## monoclinic Cd1 Pb1 Se2 [C2/m], Li-for-Pb substitution (site 1 of 2), substitution level 1/12
r2SCAN+rVV10 results
remark: doubtful: it includes the strain energy of another functional's geometry
substitution energy: -0.58 eV

## hexagonal Ge3 Hf3 Ti2 [P6$_{3}$/mcm], Bi-for-Ge substitution, substitution level 1/12
r2SCAN+D3(BJ) results
substitution energy: 2.00 eV

## orthorhombic Pt2 Si2 Ti1 Zr1 [Pmc2$_{1}$], Cu-for-Pt substitution (next to 2 Pt, 4 Si, 4 Ti and 2 Zr), substitution level 1/8
DFT-PBEsol results
substitution energy: 1.54 eV

## cubic CaSiO3 perovskite [Pm-3m], Lu substituting for Ca, 1 in 8
AM05 results
remark: doubtful: it includes the strain energy of another functional's geometry
substitution energy: 2.48 eV

## cubic Mg$_{2}$Ge, Li-for-Mg substitution, substitution level 1/32
SevenNet-0 (machine-learned potential) results
substitution energy: -0.16 eV

## Nb, substitutional Fe dopant, substitution level 1/32
MACE-MPA-0 (machine-learned potential) results
substitution energy: -0.06 eV

## chalcopyrite AgAlSe$_{2}$, Te-for-Se substitution, substitution level 1/16
DFT (LDA) results
remark: doubtful: it includes the strain energy of another functional's geometry
substitution energy: 0.68 eV

## orthorhombic Co1 Cu1 Ga1 O4 [Imma], Mn-for-Co substitution, substitution level 1/4
DFT (r2SCAN) results
remark: not the ground state; doubtful
substitution energy: -1.79 eV

## beta-MoSi$_{2}$ [P6$_{2}$22], Rh-for-Si substitution, substitution level 1/18
revTPSS results
remark: doubtful: it includes the strain energy of another functional's geometry
substitution energy: 1.29 eV

## rhombohedral Hg1 In4 P4 S1 [R3m], Ge-for-In substitution (site 2 of 4), substitution level 1/16
DFT-PBEsol results
substitution energy: 0.92 eV

## t-ZrO$_{2}$, Au-for-Zr substitution, substitution level 1/16
r2SCAN+D3(BJ)-ATM results
substitution energy: 12.88 eV

## cubic Fe1 Hf1 Zn4 [F$\bar{4}$3m], Ta-for-Hf substitution, substitution level 1/4
PET-OMat-S (machine-learned potential) results
substitution energy: 1.30 eV

## hexagonal Ge3 Hf5 [P6$_{3}$/mcm], Be-for-Ge substitution, substitution level 1/12
PET-OMat-S (machine-learned potential) results
substitution energy: 1.54 eV

## Sc4Pd2CuGa [R-3m], Ge substituting for Ga, 1 in 4
hybrid DFT (HSE06) results
substitution energy: -0.25 eV

## rhombohedral Al4C3 [R-3m], Sb substituting for C (5-fold site), 1 in 27
hybrid DFT (HSE06) results
substitution energy: 6.43 eV

## tetragonal Cu3 Hf1 Ti1 [P4/nmm], Zr-for-Hf substitution, substitution level 1/8
DFT-PBEsol results
substitution energy: 0.03 eV

## hexagonal Bi3 Ga3 Y10 [P$\bar{6}$2m], Lu-for-Y substitution (next to 3 Bi, 2 Ga and 10 Y), substitution level 1/20
DFT (r2SCAN) results
substitution energy: 0.27 eV

## Rb2Cu2TiS4 [P42/mcm], Hf substituting for Ti, 1 in 4
PET-OMat-S (machine-learned potential) results
substitution energy: -0.12 eV

## trigonal Ni1 P1 W1 [P31m], S-for-P substitution (3-fold site), substitution level 1/9
PET-OMat-S (machine-learned potential) results
substitution energy: 1.79 eV

## Ti3Sn [Pm-3m], Ce substituting for Ti, 1 in 24
DFT-PBEsol results
substitution energy: 0.49 eV

## full-Heusler MnCo$_{2}$Sn, Mg-for-Mn substitution, substitution level 1/8
DFT-PBEsol results
substitution energy: 0.18 eV

## cubic Al1 Pt3 [Pm$\bar{3}$m], Si-for-Al substitution, substitution level 1/8
mBEEF results
remark: doubtful: it includes the strain energy of another functional's geometry
substitution energy: 1.61 eV

## tetragonal Ge1 La2 Ni2 Si1 [P4mm], Cu-for-Si substitution, substitution level 1/4
r2SCAN+rVV10 results
substitution energy: 1.75 eV

## LiRuBi2O6 [P21/c], Sn substituting for Bi, 1 in 8
DFT-PBEsol results
remark: not the ground state
substitution energy: -0.64 eV

## hexagonal Pb3 Sb1 Zr5 [P6$_{3}$/mcm], In-for-Pb substitution, substitution level 1/12
DFT (r2SCAN) results
substitution energy: 0.03 eV

## trirutile-type MgBi$_{2}$O$_{6}$, P-for-Bi substitution, substitution level 1/8
r2SCAN+D3(BJ) results
substitution energy: -2.37 eV

## tetragonal C1 N4 Ti8 [P$\bar{4}$m2], W-for-Ti substitution (site 1 of 4), substitution level 1/16
r2SCAN+rVV10 results
substitution energy: 1.88 eV

## tetragonal Si4 Ti5 [P4$_{1}$2$_{1}$2], Sb-for-Si substitution (site 2 of 2), substitution level 1/16
DFT-PBEsol results
substitution energy: 0.95 eV

## orthorhombic B7 Mg1 [Imma], Sc-for-Mg substitution (12-fold site), substitution level 1/4
r2SCAN+D3(BJ)+SOC results
substitution energy: -0.62 eV

## cubic Al3 Ba1 Fe1 [Pm$\bar{3}$m], Os-for-Fe substitution, substitution level 1/7
DFT-PBEsol results
substitution energy: -0.44 eV

## trigonal Al2 Ga1 N6 Sc3 [P3m1], P-for-N substitution (site 6 of 6), substitution level 1/18
DFT-PBEsol results
substitution energy: 1.65 eV

## orthorhombic Ge1 La2 Pd4 Sn3 [C222], Zn-for-Sn substitution (4-fold site), substitution level 1/9
DFT (r2SCAN) results
substitution energy: 0.17 eV